DFT results

DFT (r2SCAN) gives ordered In₀.₅Ga₀.₅F₃ (R3̄, #148) a unit-cell parameter a of 5.103 angstrom, a lattice parameter c of 13.82 angstrom, a crystallographic density D_x of 4.773 g/cm3 and a mean distance to the closest neighbouring atom of 1.913 angstrom.